First-principles data

crystal	symmetry	case	theory	result
(100) Au1 Nb1 Ru1 surface	Cmcm	thickness t = 7.6 Å	HSE06	computed band gap 0.00 eV
Ag6 Mg8 Sn1	-	slab model of the (10-11) surface, slab thickness of about 13 Å, surface indexed in the ordered cell	HSE12s	computed band gap 0.00 eV
ordered Hf0.75Ti0.25WAs2	Cm	-	PET-OMAD-S (machine-learned potential)	arithmetic mean of the Voigt and Reuss shear moduli 81.68 GPa; Young's modulus (Voigt–Reuss–Hill average) 206.9 GPa; maximum zone-centre vibrational frequency of the computational cell 294.5 1/cm; E_mix (ref. TiWAs2 and HfWAs2, both Pmc21) 6.380 meV per atom; Poisson's ratio (Voigt–Reuss–Hill average) 0.267; polycrystalline P-wave velocity 4.731 km/s
Fe1 Ta4 Zn1	P4/mcc	neutral Fe vacancy (VFe), 24-atom supercell, referenced to the pure elements	r2SCAN	defect formation enthalpy ΔHf 2.05 eV